Computed values

With RPBE//rev-vdW-DF2, we obtain for Co(iPr-dad)2 adsorbed on Co/Si-terminated CoSi(100) precovered with 20.5 Co per nm² (1.56 nm² cell, iPr-dad: 1,4-diisopropyl-1,4-diazabutadiene) (remark: the same calculation in rev-vdW-DF2 missed its lab check on clean surfaces; may include the slab's own magnetism; it binds differently on the clean surface) an adsorption energy relative to that on the clean surface (positive = destabilized) of -1.04 eV.
With ωB97M-V//ωB97X-D3(BJ), we obtain for gaseous CoCl3⁻ (anion of: cobalt trichloride) a spin degeneracy of the electronic ground state of 4.
With DFT (r2SCAN), we obtain for oxygen vacancy in amorphous In–Ga–O (In:Ga = 1:2) (structure 8, 180 atoms per cell, E_F = E_C, μ = ½E(O₂)) (remark: a learned potential made the glass; not checked against measurements) a formation energy at the most stable site in charge state 0 of 2.77 eV.
With r2SCAN on r2SCAN+rVV10 geometries, we obtain for a surface N atom (bonded to 2 Si, and to Hf of the adsorbate; 1.4 Å below the adsorbate-free surface's top heavy atom) beside the adsorbed product of the step N-H* + HfCl4 → N-HfCl3* + HCl on β-Si₃N₄(0001) surface with 6.0 NH₂ and 6.0 NH groups per nm² (adsorbate coverage of 0.67 per nm²) (remark: the product may have lower forms) a net Bader charge of the nitrogen atom in the ground state of -2.12 e and a final-state Bader charge of N, including the core-hole charge of -1.62 e.
With LAK on r2SCAN geometries, we obtain for an O atom (of a hydroxyl; neighbours Zn at 2.13 Å (which has 4 O), In at 2.20 Å (6 O), In at 2.20 Å (5 O); H at 0.980 Å; 0.98 Å from the defect) at an O vacancy holding two H (charge +2; as one H on metal and a hydroxyl; the missing O was bonded to 2 In and 1 Ga; nearest metals Ga at 1.9 Å, In at 2.0 Å, In at 2.3 Å, Ga at 3.3 Å and Zn at 3.6 Å) in InGaZnO₄ quenched into the amorphous state at 3 K ps⁻¹ (remark: such values missed their lab check; a learned potential made the glass) a ¹⁷O quadrupole coupling C_Q (eQV_zz/h) of -5.84 MHz and an electric-field-gradient (EFG) asymmetry η of 0.40.
Calculations on a slab model of the orthorhombic Pca21 ZrO₂ (010) surface (free-standing, 2 cation layers) (polar along c, each face carrying 2 H₂O per 27 Å² surface cell) with r2SCAN on r2SCAN+rVV10 geometries (remark: not checked against measurements; sensitive to the arrangement of H) yield a magnitude of the vacuum-level step across the film of 0.00 eV.
Calculations on the reaction O-H* + Ru(tmm)(CO)3 → O-Ru(CO)3(tmm·H)* (Ru(tmm)(CO)3 = tricarbonyl(trimethylenemethane)ruthenium) at a full inhibitor layer of butanethiol (bound by BuSH + OH* → C4H9S* + H2O; 5.6 per nm²), less one molecule per cell, on Cu₂O(100) slab with 5.6 bridge-bonded OH per nm² (native Cu oxide model) (1.43 nm² supercell, gas pressure 10 Pa) with transition-state theory on HSE06-D3(BJ)//r2SCAN+rVV10 (remark: not checked against measurements; from a constrained structure, not a true saddle; the final products' energy is unknown; with estimated vibrations) yield a log10 of the net rate per site in s⁻¹ at 150 °C, ignoring competing reactions of -52.7, a log10 of the net rate per site in s⁻¹ at 250 °C, ignoring competing reactions of -42.8 and a log10 of the net rate per site in s⁻¹ at 350 °C, ignoring competing reactions of -36.0.
Calculations on the gas-phase dissociative ionization e⁻ + nPrCOOH → nPr + HOCO⁺ + 2 e⁻ (parent molecule: butyric acid) with CCSD(T)//ωB97X-D3(BJ) yield a thermodynamic threshold (T = 0 K) of 12.04 eV.
With B2GP-PLYP-D3(BJ)//ωB97X-D3(BJ), we obtain for the gas-phase dissociative electron attachment e⁻ + SnCl2(NH3) → SnCl(NH3)⁻ (as loosely held pieces) + Cl (remark: not checked against measurements) a thermodynamic threshold (T = 0 K) of 3.27 eV.
Calculations on an In atom (bonded to 6 O at 2.11 to 2.25 Å) in amorphous In-Zn mixed oxide with a molar In-to-Zn ratio of 1:2 (quenched, defect-free, sample ID 1) with LAK on r2SCAN geometries (remark: such values missed their lab check, which had only other elements; a learned potential made the glass) yield an indium-115 quadrupolar coupling C_Q of -170 MHz.
With DFT (r2SCAN), we obtain for a Ga atom (bonded to 4 O and 1 H; to 5 O without the defect; 2.08 Å from the defect) at an O vacancy holding one H (charge +1; as H on metal; the missing O was bonded to 2 In and 2 Ga; nearest metals In at 2.2 Å, Ga at 2.4 Å, Ga at 2.4 Å, In at 2.8 Å and Ga at 3.4 Å) in amorphous In-Ga mixed oxide with a molar In-to-Ga ratio of 1:1 (remark: not checked against measurements; a learned potential made the glass; without the cell's charged background, about 0.2 eV higher per unit of positive charge; with the core hole its sign may differ) an initial-state Ga 1s core-level binding energy shift relative to the Ga average in the defect-free film of 0.29 eV and an initial-state Ga 1s core-level binding energy shift relative to the same atom in the defect-free structure of -0.02 eV.
With r2SCAN+rVV10, we obtain for AlMe2Cl adsorbed on Cu(100), with half a layer of Cl in fourfold hollows (c(2×2)) (molecular adsorption, coverage 0.99 nm⁻²) a q_ads (Bader, net) of 0.02 e and a Φ(with adsorbate) − Φ(without adsorbate) of 0.37 eV.
Calculations on gaseous SiF3(NEt2) (name: (diethylamino)trifluorosilane) with r2SCAN-D4//ωB97X-D3(BJ) (remark: not checked against measurements; the ion is at best metastable) yield an anion vertical detachment energy of 1.73 eV.
Calculations on the intermediate in the aqueous cleavage of the Si-N bond of Si(NH2)2(OH)-N(SiH3)2 (a cluster model of silicon nitride) by water (3 further explicit waters, in pure water, associative path; at this point: adduct) with ωB97M-V/SMD//B3LYP-D4 yield a WBI of the Si–N bond to the leaving group of 0.66, an IAO charge on the central Si atom of 1.75 e and an IAO-derived partial atomic charge on the N being displaced of -1.33 e.
With LAK on r2SCAN geometries, we obtain for the nearest metal to an H on metal at an O vacancy holding two H (charge 0) in amorphous In-Ga-Zn oxide (In:Ga:Zn = 4:2:3) (remark: such values missed their lab check, which had only other elements; a learned potential made the glass) an average absolute ¹¹⁵In quadrupole coupling constant C_Q over 8 sites occupied by In of 218 MHz, a smallest absolute ¹¹⁵In quadrupole coupling constant C_Q among 8 sites where the atom is In of 74 MHz, a max. absolute ¹¹⁵In QCC (C_Q, 8 In sites) of 300 MHz and a variability (1 SD) in the magnitude of the ¹¹⁵In QCC (C_Q) across 8 In-occupied sites of 80 MHz.
With ωB97M-V//ωB97X-D3(BJ), we obtain for gaseous NbCl3 (name: niobium trichloride) a Nb 4d character of the vertically ionized orbital of 74 %, a Cl 3p character of the vertically ionized orbital of 21 %, a proportion of the orbital losing an electron on vertical ionization that is not described by the free atoms' occupied shells of 5 % and an RMS radius of the orbital vacated by vertical ionization of 1.5 Å.
Calculations on the gas-phase DEA reaction TaF₄(OH) + e⁻ → TaF₃(OH)⁻ + F with PBE0-D3(BJ)//ωB97X-D3(BJ) (remark: not checked against measurements) yield a thermodynamic threshold (T = 0 K) of 4.56 eV.
Calculations on the dissociation step *SiH(CH₃)₂ → *SiHCH₃ + *CH₃ on the (111) facet of Ir with optB88-vdW//rev-vdW-DF2 (remark: the same calculation in rev-vdW-DF2 missed its lab check; the path may rise further; only an estimate, as no saddle converged; a reactant or product has no intact minimum; further bonds break past the saddle) yield an activation barrier relative to the adsorbed reactant of 0.11 eV.
Calculations on cleavage along the (110) plane of zinc monoselenide (ZnSe) [F-43m] (cleaved between atomic layers 2.00 Å apart, each surface terminated by both Zn and Se) with DFT (r2SCAN) (remark: on a k-mesh that may miss the band edges) yield a calculated energy gap E_g with the separation across the cleavage plane rigidly increased by 1.4 Å of 1.51 eV, a calculated energy gap E_g with the separation across the cleavage plane rigidly increased by 1.9 Å of 1.47 eV, a calculated energy gap E_g with the separation across the cleavage plane rigidly increased by 2.6 Å of 1.47 eV and a calculated energy gap E_g with the separation across the cleavage plane rigidly increased by 3.6 Å of 1.52 eV.
Calculations on one impact of a neutral 15 eV Ar atom on rearranged form of amorphous SiO2 with F (incident along the normal, on a line that passes 0.56 Å from F 1.4 Å below the top and 0.92 Å from Si 2.3 Å below the top, slab at 0 K, at the moment of the greatest force on the projectile) with r2SCAN molecular dynamics (remark: the total energy wasn't well conserved; one trajectory, not a mean; a learned potential made the glass) yield a projectile KE of 7.21 eV.
With DFT (r2SCAN), we obtain for antipolar orthorhombic (Pbca) ZrO2 with Al on 6.25% of the cation sites, Gd on 6.25% of the cation sites and compensating vacancies on 3.12% of the O sites (stress-free, one quasi-random Zr28Al2Gd2O62 cell) (remark: not checked against measurements; a more distorted form of the stress-free polar phase is lower) a relative energy with respect to the ferroelectric Pca2_1 phase of -16.0 meV per formula unit.
With r2SCAN+rVV10, we obtain for substitutional O₂ on the S site in freestanding single-layer 1T-SnS₂ (remark: one charge is never the lowest in HSE06 (negative U); such values missed their lab check) a (+2/+1) level relative to the valence band maximum of 0.19 eV, a (+2/+1) level's depth below the conduction band minimum of 1.76 eV, an ε(+2/+1) vs. vacuum of -6.92 eV, a (+1/0) level relative to the valence band maximum of 0.02 eV, a (+1/0) level's depth below the conduction band minimum of 1.93 eV and an ε(+1/0) vs. vacuum of -7.09 eV.
Calculations on an O atom (in C5H7O2; bonded to C, and to Hf of the surface; one of 2 alike) of reacted acetylacetone (enol) (split into C5H7O2 (on Hf) and H (on O)) on clean monoclinic HfO₂(-111) surface (adsorbate coverage of 0.76 per nm²) with HSE06 ΔSCF on r2SCAN+rVV10 geometries (remark: its lab check passed, but had no case like this; other products may be lower) yield an O 1s core-electron binding energy (CEBE) from the adsorbate-free substrate's vacuum level on a scale anchored to one measured line of 536.74 eV and an O 1s chemical shift referenced to the substrate's own O 1s line of 1.26 eV.
Calculations on intact adsorbed SiH2Cl2 on bare, unpassivated (10-10) AlN (adsorbate coverage of 1.08 per nm²) with r2SCAN on r2SCAN+rVV10 geometries (remark: at best metastable, as a reacted form is lower) yield an adsorbate-induced vacuum level shift relative to the adsorbate-free surface of -1.01 eV.
Calculations on Zn/O co-substituted wurtzite AlN (2.08% of cation sites Zn, 2.08% of anion sites O) (0 GPa, Al₄₇ZnN₄₇O quasirandom supercell, single configuration) with r2SCAN+rVV10 (remark: not checked against measurements) yield a unit-cell edge length a of 3.106 Å and a cell length c of 4.978 Å.
Calculations on Al₈Mo₃ [C2/m] with RPBE//rev-vdW-DF2 yield a harmonic formation enthalpy at 298 K of -0.315 eV/atom.
Calculations on a surface Ru atom (bonded to H, 6 Al and 4 Ru, and to C of the adsorbate; 0.1 Å above the adsorbate-free surface's top heavy atom; one of 2 alike) beside reacted Ru(EtCp)2 (split into C14H17Ru (on Al and Ru) and H (on Ru)) on bare, unpassivated (110) RuAl (adsorbate coverage of 1.00 per nm²) with PBEsol ΔSCF on r2SCAN+rVV10 geometries (remark: its lab check passed, but had no case like this; other products may be lower) yield a Ru 3d5/2 chemical shift referenced to the substrate's own Ru 3d5/2 line of 0.19 eV.
Calculations on Zn_Mo in Mo(110) (site depth 4.4 Å) with RPBE on rescaled rev-vdW-DF2 geometries (remark: the same calculation in rev-vdW-DF2 missed its lab check on pure metals) yield a substitution energy of Zn for Mo relative to bulk Zn and bulk Mo of 0.54 eV.
With rev-vdW-DF2, we obtain for breakdown of CH₃C already adsorbed on Hf/N-terminated HfN(100) into CH₃* and adsorbed C (remark: this method missed its lab check; the program warned about an electronic state) an activation barrier relative to the adsorbed reactant of 1.37 eV.
Calculations on the GaN(10-10)-supported Pd_4 cluster (bare support) (lowest-lying isomer found, unreacted with the support) with DFT (PBEsol) (remark: the same calculation in r2SCAN+rVV10 missed its lab check) yield an energy released per atom when isolated adatoms aggregate into the cluster (positive if exothermic) of 0.44 eV, a dissociation energy for loss of one atom as an isolated adatom of 0.70 eV, a formation energy per atom with respect to bulk metal of 1.13 eV, an E_b/n relative to isolated gas-phase atoms (positive = bound) of 3.31 eV and a fragmentation energy, N → 2 + 2 atoms, both fragments adsorbed of 0.90 eV.
Calculations on the fcc Rh(100)-(1×1)-O surface (one adatom per cell) (primitive surface mesh) with DFT (r2SCAN) (remark: not checked against measurements; the layer's order was imposed; the layer has no moiré or disorder to scatter from) yield an interband reflection probability of electrons of 0.23.
Calculations on an intermediate species in the vapor-phase ligand exchange of InCl₃ with AlH₃ producing InHCl₂ and AlH₂Cl (singlet state, after bond formation but before bond cleavage) with ωB97M-V//ωB97X-D3(BJ) (remark: not checked against measurements) yield a relative enthalpy at 298 K (vs. separated reactants) of -135.8 kJ mol⁻¹.